DFT results

At the r2SCAN+rVV10 level, a freestanding (100)-oriented HfO2 thin film 6 cation layers thick, cut from the ferroelectric orthorhombic Pca2_1 phase (polar axis c, 1×2 cell, bare, doped with 1 N for O and 1 F for O per 51 Å² cell, dopants in the outermost cation layer) (remark: not checked against measurements) shows a shortest interatomic distance between N and F of 3.02 Å and an avg. bond-vector change (far from dopants) of 0.01 Å.